When the band of the symmetric C-H stretch of CH3 bonded to C (2 modes per cell) at the reacting site before the step ZnEt* → Zn* + Et* (earlier: ZnEt2 dissociates at its bond to Et) on bare Ru(0001) (1.0 nm² cell) is calculated with r2SCAN+rVV10 (remark: such values missed their lab check in r2SCAN+rVV10), the harmonic freq. (intensity-weighted avg.) is 2987 cm⁻¹, the anharmonic vibrational frequency in the Morse approximation is 2854 cm⁻¹ and the harmonic wavenumber ν̃ of the deuterated analogue (D instead of H) is 2146 cm⁻¹.
When ZnO (P63mc) with As on 6.25% of the Zn sites (2.6×10²¹ cm⁻³) (periodic array of neutral dopants, at the undoped r2SCAN lattice, site symmetry m, no spin-orbit coupling) is calculated with HSE06 on r2SCAN geometries (remark: this method missed its lab check), the calculated change in E$_g$ on adding as many electrons to the undoped host in jellium is -0.273 eV, the absorption-edge blueshift for the pristine host with as many added electrons and a uniform compensating background is 1.819 eV, the optical effective mass of the undoped host with the same number of electrons added in a jellium background is 0.531 m₀ and the unscreened ω$_p$ of the jellium-compensated pristine host at equal electron concentration is 2.62 eV.
When diffusion of the interstitial H in bulk rock-salt TiN is calculated with r²SCAN (remark: not checked against measurements), the migration energy barrier is 0.44 eV.
We ran PBEsol ΔSCF on r2SCAN+rVV10 geometries on a Cl atom (in AlCl2; bonded to Al; one of 2 alike) of reacted AlCl3 (split into AlCl2 (on O) and CH3Cl (with CH3 from the slab, with no bond to the surface)) on OCH$_3$-functionalized α-cristobalite SiO$_2$(101) (4.9 groups/nm²) (adsorbate coverage of 0.61 per nm²) (remark: not checked against measurements; other products may be lower) and found that its chemical shift ΔE$_b$ of the chlorine 2p3/2 binding energy relative to chlorine bonded to aluminum in AlCl$_3$ vapour is -2.79 eV.
We ran HSE06 on r2SCAN geometries on an O atom (bonded to 1 In, 2 Ga and 1 Zn; 2.73 Å from the defect) at an O vacancy holding two H (charge +2; as one H on metal and a hydroxyl; the missing O was bonded to 1 In and 2 Ga; nearest metals Ga at 1.9 Å, In at 1.9 Å, Ga at 3.1 Å, Ga at 3.2 Å and Ga at 3.6 Å) in amorphous oxide with a metal composition of In:Ga:Zn = 2:3:1 (remark: such values missed their lab check; a learned potential made the glass; includes a lasting rearrangement of the glass) and found that its nuclear quadrupole coupling constant C_Q of ¹⁷O is 2.72 MHz.
When Ba on Ta's site in Aurivillius-phase SrBi2Ta2O9 (Cmc21) is calculated with DD-RSH-CAM, the closest barium–oxygen distance, charge state +1 is 2.45 Å, the off-center displacement of Ba (charge state +1) is 1.12 Å, the closest barium–oxygen distance, charge state -1 is 2.40 Å, the off-center displacement of Ba (charge state -1) is 1.00 Å, the closest barium–oxygen distance, charge state -3 is 2.38 Å and the off-center displacement of Ba (charge state -3) is 0.66 Å.
When HCl-mediated Zn–Se bond scission in the ZnSe model cluster Zn(OH)(H$_2$O)$_2$-SeH in water (reactants plus 3 explicit H2O, preformed etchant complex conc. 1 M, incoming group attaches to the metal first) is calculated with r2SCAN-D4/SMD//B3LYP-D4 (remark: this method missed its lab check; the metal has fewer neighbors than in many solids, so may react far more easily than its film; the metal may hold too few waters; ωB97M-V's barriers on metals are below measured ones), the Gibbs free energy of activation ΔG‡ at 25 °C for the greatest climb from the reactants or any previously reached minimum is 55.7 kJ mol⁻¹ and the common logarithm of the transition-state theory (TST) rate per bond per second with 1 molar pre-associated etchant at 25 °C is 3.0.
We ran PBEsol with a finer k-mesh on r2SCAN+rVV10 geometries on a hexagonal wurtzite Al$_{0.67}$Sc$_{0.33}$N(0001) slab between the Ti-terminated (111) surfaces of two TiN electrodes shorted together (8 cation planes thick, ordered alloy with zigzag chains of the rarer cation, rock-salt TiN strained to fit the film, abrupt single-domain model, polarized from bottom to top, with one added H atom in the layer of cation plane 7 from the bottom, one per 55 Å², neutral cell) (remark: not checked against measurements; the electrode is strained by up to 5.6%) and found that its uncorrected formation energy of the extra H referenced to H$_2$ at 0 K is 0.65 eV.
We ran PBEsol ΔSCF on r2SCAN+rVV10 geometries on a C atom (bonded to 2 C and N) of intact adsorbed aniline on chlorine-passivated Si$_{0.5}$Ge$_{0.5}$(100)-2×1 surface (one Cl on each dimer atom) (adsorbate coverage of 0.82 per nm²) (remark: one random arrangement of the alloy) and found that its C 1s BE (vs. E$_{vac}$ of the adsorbate-free surface, one-point calibration to experiment) is 291.44 eV.
When a surface Ta atom (bonded to 2 H and 10 Ta, and to 2 Si of the adsorbate; 0.1 Å above the adsorbate-free surface's top heavy atom) beside reacted Si2H6 (split into H2Si2 (on Ta) and 4 × H (on Ta)) on Ta(110) (clean surface) (adsorbate coverage of 0.81 per nm²) is calculated with r2SCAN ΔSCF on r2SCAN+rVV10 geometries (remark: its lab check passed, but had no case like this; other products may be lower), the BE(Ta 4f7/2) relative to the Fermi edge with single-line experimental calibration is 22.11 eV, the binding energy offset of the tantalum 4f7/2 photoemission peak from the substrate's own peak is 0.54 eV, the Ta 4f7/2 BE shift from the substrate line (initial-state part only) is 0.49 eV and the final-state contribution to the Ta 4f7/2 core-level shift relative to the substrate peak is 0.05 eV.
When InSb (space group F-43m) doped with 9.0×10²⁰ cm⁻³ C occupying 6.25% of the Sb sublattice (periodic doping, neutral charge state, lattice vectors held at pristine r2SCAN+rVV10 values, SOC off) is calculated with r²SCAN (remark: the same calculation in HSE06 missed its lab check; the doped cell's gap is inverted), the calculated dopant-induced band-gap change ΔE$_g$ between host-derived band edges is -0.344 eV.
We ran PBEsol on r2SCAN geometries on a Pt substitutional on Ir (PtIr) in AlIr (Pm$\bar{3}$m, No. 221) (remark: not checked against measurements) and found that its defect formation energy of dissolved Pt, chemical potentials fixed by bulk Pt and bulk Ir is 0.41 eV.